DFT results

According to LDA, a neutral Mn interstitial (Mn_i) in Mn1 O6 Sr1 Te1 [P312, No. 149] (supercell size: 27 atoms, reference: pure elements) (remark: doubtful: it includes the strain energy of another functional's geometry) has a defect formation energy of 1.98 eV.